Calculated properties

1. Si(100)-(2×1), with one Cl on each dimer atom, etch step (*Si)2SnCl2 + HCl(g) → (*Si)SnCl3 + *SiH (HCl breaking the Sn-Si back bond; once the site has reacted with 1 Cl2; Sn in place of the reacting Si atom), 1.18 nm² cell: r2SCAN+rVV10 (remark: includes the strain of a crowded layer) μ_⊥(products adsorbed) − μ_⊥(initial surface) per cell, positive toward the vacuum -0.24 e Å
2. BN (space group F-43m), recoiling B atom, bonded to 4 N, 184-atom cell at 0 K, kicked along [0.27 -0.77 1], 48° from pointing at a bonded neighbour, on a line that passes 0.6 Å from the B atom 2.5 Å ahead: r2SCAN molecular dynamics highest kinetic energy reached by any atom except the primary knock-on atom after a recoil of 74 eV 14.3 eV, highest kinetic energy reached by any atom except the primary knock-on atom after a recoil of 88.7 eV 22.6 eV, highest kinetic energy reached by any atom except the primary knock-on atom after a recoil of 106 eV 24.2 eV, highest kinetic energy reached by any atom except the primary knock-on atom after a recoil of 117 eV 20.6 eV, highest kinetic energy reached by any atom except the primary knock-on atom after a recoil of 128 eV 20.1 eV